Calculated properties

dissociation of gaseous SiF₃(OH) into SiF₃ and OH
functional: ωB97M-V//ωB97X-D3(BJ)
remark: not checked against measurements
dissociation energy at 0 K: 5.96 eV

anatase TiO2 (I41/amd), F migration by the interstitial mechanism, path: the lowest for long-range travel within one plane, charge +1
functional: hybrid DFT (HSE06)
remark: not checked against measurements
migration barrier: 2.96 eV

pristine bixbyite In₂O₃(111) surface, reaction InCl3(THF)* + THF(g) → InCl3(THF)2* at a top In atom (originally bonded to 5 O), 1.78 nm² supercell
functional: rev-vdW-DF2//r2SCAN+rVV10
remark: not checked against measurements; a state may be metastable
reaction energy of ligand uptake: -0.40 eV

freestanding HfO₂ membrane with (101) faces and 5 cation layers, derived from the tetragonal P42/nmc polymorph, Miller indices referred to a 3.6 × 3.6 × 5.2 Å cell, 3 H₂O adsorbed per 45 Å² surface cell on each side
functional: r2SCAN on r2SCAN+rVV10 geometries
remark: not checked against measurements
bulk energy of the parent phase with respect to monoclinic P21/c bulk: 147.5 meV per cation

C₂H₅ on IrAl(110) with mixed Al/Ir termination, supercell area of 1.02 nm²
functional: optB88-vdW//rev-vdW-DF2
remark: not checked against measurements
E_f per adsorbate at 1.0 nm⁻² (average, referenced to CH₄(g) and H₂(g)): 1.02 eV
E_f per adsorbate at 2.0 nm⁻² (average, referenced to CH₄(g) and H₂(g)): 0.99 eV
E_f per adsorbate at 2.9 nm⁻² (average, referenced to CH₄(g) and H₂(g)): 0.98 eV
E_f per adsorbate at 3.9 nm⁻² (average, referenced to CH₄(g) and H₂(g)): 0.98 eV
E_f per adsorbate at 4.9 nm⁻² (average, referenced to CH₄(g) and H₂(g)): 0.99 eV
E_f per adsorbate at 5.9 nm⁻² (average, referenced to CH₄(g) and H₂(g)): 1.02 eV

amorphous SiO2 with 4.1 OH per nm², reaction [C11H19O2]* + Mo(CO)6 → [C11H19O2]Mo(CO)5* + CO at a full inhibitor layer of 2,2,6,6-tetramethyl-3,5-heptanedione (enol) (bound by Hthd + OH* → C11H19O2* + H2O; 1.4 per nm²), less one molecule per cell,, 1.45 nm² cell
functional: rev-vdW-DF2//r2SCAN+rVV10
remark: not checked against measurements; from a constrained structure, not a true saddle; one patch of a glass that a learned potential made; the slab has a lower form
saddle-point energy relative to the isolated reactants: 2.06 eV
Ea from the adsorbed state: 2.76 eV

4H-silicon carbide, interstitial Ti atom, 4H polytype, charge 0, spin 1, about Cs symmetry, nucleus: Si with 4 C at 1.86 to 1.98 Å and 1 Ti at 2.45 Å, 2.45 Å from the atom with the most spin, mean of 2 alike
functional: hybrid DFT (HSE06)
remark: the ground state is unsure
∫(ρ↑ − ρ↓) dV over the atom's Voronoi cell: 0.071 electrons
s-orbital spin population in the atom's PAW sphere: -0.003 electrons
Np↑ − Np↓ in the atom's PAW sphere: 0.001 electrons
atomic d spin population ρd (PAW sphere): 0.020 electrons

aluminum nitride (P6₃mc, #186), ordered alloy with yttrium at a site fraction x = 1/6 on the aluminum sublattice, hexagonal wurtzite, P31m-symmetric Al₅YN₆ cell with no net charge, shear deformation in the (10-10)[-12-10] system, otherwise stress-free
functional: DFT (PBEsol)
remark: not checked against measurements; earlier instabilities weren't tested
theoretical shear strength at the first true-stress peak: 12.9 GPa
engineering shear strain γ at the ideal shear strength: 24.5 %
solute-induced relative change in the ideal shear strength (ISS) of the host: -22.9 %

Ni2Si (Pnma)
functional: DFT (r2SCAN)
remark: not checked against measurements
ballistic conductance per cross-sectional area of the bulk crystal for [001] transport at 300 K: 0.604 ×10¹⁵ S/m²

HCOOH adsorbed on Mo(110) with an O precoverage of 6.2 nm⁻², supercell area of 1.12 nm²
functional: rev-vdW-DF2
remark: the layer rearranges into a higher form than its reference, and a lower one may exist
net QTAIM charge on the adsorbate: -0.85 e
work function change upon adsorption, ΔΦ: -0.26 eV
harmonic ν_max of the adsorbate: 3215 cm⁻¹

otherwise hydrogen-terminated Si(001) 2x1 surface, reaction GeH3* + H* → GeH2* + H2(g) (elimination from an adsorbed fragment; the group's H leaves with the other site's H) at the two atoms of one dimer (Ge-GeH3 and Ge-H), 2.36 nm² supercell
functional: transition-state theory on rev-vdW-DF2//r2SCAN+rVV10
remark: not checked against measurements; may be too high, as the path was followed without spin
log10 of the rate constant in s⁻¹ at 400 °C: 1.0
log10 of the rate constant in s⁻¹ at 600 °C: 4.1
log10 of the rate constant in s⁻¹ at 800 °C: 6.0
log10 of the rate constant in s⁻¹ at 1000 °C: 7.4

aqueous [Pt(OH)(H₂O)₃]⁺ ion, SP-4 geometry, singlet spin state
functional: ωB97M-V/SMD//B3LYP-D4 with no outer waters
ε_HOMO: -9.668 eV
LUMO eigenvalue (state may have diffuse character): 0.539 eV
ΔG_solv (implicit solvent): -347.3 kJ mol⁻¹
dipole moment (origin at the center of mass): 8.51 D

titanium monosilicide (Pnma, #62), interstitial P atom
functional: DFT (r2SCAN)
remark: not checked against measurements
formation energy relative to the most stable P site in the extreme Ti-rich limit, where a native defect has zero formation energy: 5.63 eV
formation energy relative to the most stable P site in the extreme Si-rich limit, where a native defect has zero formation energy: 2.15 eV
defect formation energy relative to the lowest-energy P site, with chemical potentials halfway between their extremes: 3.88 eV

SiFI₂(a) → SiFI(a) + I(a) on NiSi(111)-Ni/Si
functional: r2SCAN+rVV10//rev-vdW-DF2
remark: not checked against measurements; the surface itself rearranges; an adsorbate has partly split
reaction energy with each species adsorbed separately: -0.98 eV

amorphous In-Ga-Zn oxide (In:Ga:Zn = 5:1:6), O atom (bonded to 1 In, 1 Ga and 1 Zn; 2.83 Å from the defect) at an O vacancy holding one H (charge +1; as H on metal; the missing O was bonded to 1 In, 1 Ga and 2 Zn; nearest metals Ga at 1.8 Å, Zn at 2.0 Å, In at 2.1 Å, Zn at 2.7 Å and Zn at 3.0 Å)
functional: DFT (r2SCAN)
remark: not checked against measurements; a learned potential made the glass; without the cell's charged background, about 0.2 eV higher per unit of positive charge; with the core hole its sign may differ
O 1s binding energy shift in the initial-state approximation, relative to the O mean in the pristine film: -0.04 eV
initial-state O 1s core-level binding energy shift relative to the same atom in the defect-free structure: 0.16 eV

(001)-oriented polar orthorhombic Hf₀.₅Zr₀.₅O₂ (space group Pca2_1) between short-circuited (110)-oriented molybdenum electrodes, 8 cation layers thick, ordered alloy under +2% biaxial strain, bcc Mo strained to match the film, abrupt interfaces, single domain, polarization relative to cubic fluorite
functional: PBEsol on r2SCAN+rVV10 geometries
remark: the same calculation in HSE06 missed its lab check
electron Schottky barrier height with polarization pointing away from the interface: 1.30 eV
Φn (P pointing toward the interface): 1.22 eV
p-type SBH (polarization away from the interface): 2.71 eV
p-type SBH (polarization into the interface): 2.80 eV

gas-phase reaction SnCl2 + HF → SnFCl + HCl
functional: CCSD(T)//PBE0-D3(BJ)
remark: not checked against measurements
ΔH_rxn at 298 K: 23.2 kJ mol⁻¹

gaseous WO2Cl, name: chlorodioxotungsten
functional: PBE0-D3(BJ)//ωB97X-D3(BJ)
remark: not checked against measurements
first vertical ionization energy: 10.09 eV
adiabatic ionization energy: 9.48 eV
electron affinity (vertical): 2.30 eV
adiabatic electron affinity (AEA): 2.44 eV
vertical photodetachment energy of the anion: 2.57 eV

gas-phase DEA reaction SiH₂ClBr + e⁻ → SiH₂Br⁻ + Cl
functional: CCSD(T)//ωB97X-D3(BJ)
remark: not checked against measurements
minimum energy thermochemically required for the reaction at 0 K: 2.64 eV

body-centered cubic magnesium
functional: LAK
remark: not checked against measurements; the lattice has imaginary phonons at 295 K in one or more functionals
ρ₀λ product (constant mean free path approximation): 9.21 ×10⁻¹⁶ Ω m²

Si nitride Si-N scission by HF (Si(NH₂)(OH)₂-N(SiH₃)₂ cluster, aqueous phase), 3 additional explicit water molecules, 1 M etchant, associative mechanism
functional: PBE0-D3(BJ)/SMD//B3LYP-D4
remark: this method missed its lab check
G(reactant complex) − G(separated reactants) at 25 °C: -7.7 kJ mol⁻¹
Gibbs free energy of the first transition state (Si-F bond formation) relative to the separated reactants at 25 °C: 24.5 kJ mol⁻¹
ΔG for forming the first intermediate, an adduct, from the separate reactants at 25 °C: -28.9 kJ mol⁻¹
G(INT2, adduct) − G(separated reactants) at 25 °C: 39.5 kJ mol⁻¹
G(INT3, adduct) − G(separated reactants) at 25 °C: 24.5 kJ mol⁻¹
relative Gibbs energy of TS4 (Si-N bond breaking, 25 °C, separated reactants set to zero): 24.4 kJ mol⁻¹

gas-phase reaction AsH2(SH) → AsH + H2S
functional: transition-state theory on PBE0-D3(BJ)
remark: not checked against measurements; the products need a change of spin
decadic logarithm of k∞ in s⁻¹ at a temperature of 200 °C: -8.2
decadic logarithm of k∞ in s⁻¹ at a temperature of 300 °C: -4.4
decadic logarithm of k∞ in s⁻¹ at a temperature of 400 °C: -1.7

chlorine at the Σ5 (001) twist grain boundary in face-centered cubic copper, solute coverage of one atom per 0.64 nm²
functional: DFT (PBEsol)
remark: the same calculation in r2SCAN missed its lab check
E_seg,min (from a bulk Cu substitutional site, negative if bound): -0.80 eV

gaseous InBr2I⁻, doublet, anion of: dibromoiodoindium
functional: ωB97X-D3(BJ)
harmonic frequency 1 of 6 (lowest to highest): 48 cm⁻¹
harmonic frequency 2 of 6 (lowest to highest): 51 cm⁻¹
harmonic frequency 3 of 6 (lowest to highest): 69 cm⁻¹
harmonic frequency 4 of 6 (lowest to highest): 173 cm⁻¹
harmonic frequency 5 of 6 (lowest to highest): 209 cm⁻¹
harmonic frequency 6 of 6 (lowest to highest): 217 cm⁻¹